Simulation summary

HSE06 hybrid DFT run on regular zinc-oxygen bond near the interface of amorphous Al2O3 on amorphous In3GaZn2O8, 0.6 Å into the amorphous In3GaZn2O8 from interface 2, total charge 0, reaction: Zn-O + H2 → Zn-H + H-O (remark: one path at one site in one model; may include a change elsewhere in the stack; the top is that of the reactants' approach, before the bond breaks; the reactants have a lower arrangement; not checked against measurements) finished: activation energy of the forward reaction = 0.19 eV
r²SCAN+rVV10 run on CF2/α-Al2O3(1-102) (clean surface), associative (non-dissociative) adsorption at 0.82 nm⁻² (remark: at best metastable, as a reacted form is lower in r2SCAN+rVV10; a bond of the surface opens) finished: deformation energy of the surface = 2.19 eV, distortion energy of the adsorbate, E_dist,ads = 0.18 eV, E_int between the deformed adsorbate and surface = -3.80 eV, nonlocal dispersion component of E_ads = -0.17 eV, ZPE change on adsorption = 0.11 eV, highest harmonic vibrational frequency of the adsorbate = 1181 cm⁻¹
rev-vdW-DF2 run on reaction Ru(C2H5)Cp(CO)2* → Ru(C2H5)Cp(CO)* + CO* on Ru(10-15) precovered with 1.8 (Cp) per nm², slab cell with a surface area of 1.69 nm² finished: r(Ru···C) of the scissile bond in the transition structure = 2.44 angstrom, magnitude of the TS imaginary frequency with the slab atoms held fixed = 82 cm⁻¹, net charge on the adsorbate at the saddle point (Bader partitioning) = -0.69 e, ΔZPE‡ (forward) = -0.01 eV
PBE0-D3(BJ)//ωB97X-D3(BJ) run on gas-phase dissociative ionization e⁻ + TiCl3(hfac) → TiCl2(hfac)⁺ + Cl + 2 e⁻, hfac: hexafluoroacetylacetonato (remark: not checked against measurements) finished: 0 K thermochemical limit for the reaction = 10.81 eV
r²SCAN ΔSCF on r²SCAN+rVV10 geometries run on Si(100)-(2×1), with one Cl on each dimer atom, C atom (in C4H11N; bonded to 3 C and N) of reacted tBuNH2 (bonded to the surface, from which Cl came loose), coverage 0.85 per nm² (remark: other products may be lower) finished: EB(C 1s) (adsorbate-free surface E_vac = 0, calibrated to one experimental line) = 292.08 eV
rev-vdW-DF2 run on hydroxylated (-111) surface of monoclinic HfO2 with 2.3 terminal OH/nm² and 2.3 bridging OH/nm², band of the Si-O stretch of O bonded to Hf and Si (one mode per cell) at the reacting site after the step O-H* + Si(nPr)Cl3 → O-Si(nPr)Cl2* + HCl, 1.3 nm² per periodic cell (remark: such values missed their lab check in r2SCAN+rVV10; the product may have lower forms) finished: harmonic vibrational frequency = 856 cm⁻¹
harmonic transition-state theory on rev-vdW-DF2 run on F transfer from adsorbed TiF4 to the Si/Ti-terminated C54-TiSi2(131) surface (unit cell with a < b < c) to give TiF3* and F* (remark: this method missed its lab check on barriers; the barrier may be too low, as DFT didn't follow the whole path) finished: base-10 logarithm of the forward reaction rate constant in s⁻¹ at 200 °C = 9.7, base-10 logarithm of the forward reaction rate constant in s⁻¹ at 300 °C = 10.3, base-10 logarithm of the forward reaction rate constant in s⁻¹ at 400 °C = 10.6, 300 °C reverse rate constant per site at unit coverages, log10(k/s⁻¹) = 2.4, log10 of the fraction of gas-phase collisions with the surface that lead to reaction at 300 °C = 0.0
r²SCAN+rVV10 run on bixbyite In2O3 exposing an adsorbate-free (111) plane, Cl atom (bonded to O of the surface) of reacted Cl2 (split into Cl (on O) and Cl (on In)), coverage = 0.56/nm2 (remark: other products may be lower) finished: adsorbate–surface Cl–O bond length = 1.70 angstrom, height above the topmost non-hydrogen atom of the adsorbate-free surface = 1.8 angstrom
r²SCAN ΔSCF on HSE06 geometries run on bilayer of a-HfO2 on top of a-InGaZn4O7, O atom (bonded to 1 Al at 1.82 Å, 1 Ga at 1.89 Å and 1 In at 2.08 Å; bonded to the added Al; 3.3 Å into the amorphous InGaZn4O7 from the interface) at Al on Zn's site with added H (charge +2; 3.6 Å into the amorphous InGaZn4O7 from the interface) in a stack (remark: atoms' shifts narrowly missed their lab check; one small model of the interface) finished: O 1s core-electron binding energy shift (ΔCEBE), zeroed at the interior average of the amorphous InGaZn4O7 film without the defect = 1.25 eV
PBEsol ΔSCF on r²SCAN+rVV10 geometries run on clean (111) surface of aluminum, Cl atom (bonded to 2 Al of the surface; one of 2 alike) of the adsorbed product of the step WCl4* → WCl3* + Cl* (earlier: WCl5 dissociates at its bond to Cl), coverage = 0.91/nm2 (remark: its lab check passed, but had no case like this; the product may have lower forms) finished: EB(Cl 2p3/2) (EF = 0, calibrated to one experimental line) = 199.12 eV
a mean-field microkinetic model on rev-vdW-DF2 (worse than guessing on published processes) run on thermal ALD of Ni on Ni(111) from Ni(dmap)2, then O2, doses: 10 Pa for 2 s then 100 Pa for 10 s, with 5 s purges, dmap: 1-dimethylamino-2-propoxide (remark: this model missed its lab check; the growth of metal is probably false, as such processes give oxides; may miss an oxide, with no Hubbard U; the model has no sink for the precursor's carbon, so any that stays limits growth; saturation is unsure, as dense layers rebuild the surface; no growth of Ni, with solid NiO favoured; that may be false, as this functional puts deposition too far uphill; the precursor alone deposits more if its residues can form a compound) finished: net growth per cycle (GPC) of Ni at 200 °C = 0.00 atoms/nm²
r2SCAN meta-GGA run on B-substituted InP (F-43m, 1.56% B occupancy on the In site, 3.1×10²⁰ cm⁻³), neutral dopant repeated periodically, cell clamped at the dopant-free r2SCAN+rVV10 lattice, SO coupling ignored (remark: not checked against measurements) finished: M_rms·V_cell for dopant scattering of electrons (q = 0.93 Å⁻¹, states 0.88 eV from Ec) = 220 eV Å³
HSE06 hybrid DFT run on C on Si's site near the interface of nitrided SiO2 on the polar faces of 4H-SiC, 1.1 Å into the 4H-SiC from interface 2, the C face, (000-1), of 4H-SiC against nitrided SiO2, at a site bonded to 2 C + 2 N, Fermi level at the VBM of 4H-SiC, against graphite and Si (remark: one site in one model; not checked against measurements) finished: defect formation energy E_f for q = -1 = 6.93 eV, defect formation energy E_f for q = -2 = 9.29 eV, defect formation energy E_f for q = -3 = 13.42 eV
r2SCAN meta-GGA run on F_O defect in a-In-Zn-O (In/Zn = 1/2), at charge +1, the F a closed-shell fluoride ion bonded to Zn at 2.03 Å, Zn at 2.03 Å, In at 2.12 Å (remark: a learned potential made the glass) finished: ω_max of the defect (harmonic, host fixed) = 424 cm⁻¹, QTAIM charge of that F atom = -0.78 e
rev-vdW-DF2 run on unmodified AlN (10-10) surface, ordered monolayer of the amine C4H11N (R-NH2 → RNH2*, R = butyl), surface density 4.32 molecules per nm², 2 in each cell (remark: this kind of calculation missed its lab check; protons moved, so the layer isn't quite the equation's product) finished: monolayer thickness (top atom of the uncoated surface to top atom of the molecules, excluding H) = 5.9 angstrom
PBEsol on r²SCAN+rVV10 geometries run on perovskite CaTiO3 with 4 Ca replaced by Bi and 4 Ti by Sc in a supercell of 8 formula units, a single unstressed quasirandom cell of Cc symmetry, pseudocubic lattice parameters a ≤ b ≤ c (remark: not checked against measurements) finished: a-axis Born effective charge averaged over the Ca atoms = 2.60 e, mean Born charge of calcium in the b direction = 2.60 e, average dynamical effective charge of calcium in the c direction = 2.70 e, a-axis Born effective charge averaged over the Bi atoms = 4.54 e, mean Born charge of bismuth in the b direction = 4.54 e, average dynamical effective charge of bismuth in the c direction = 4.54 e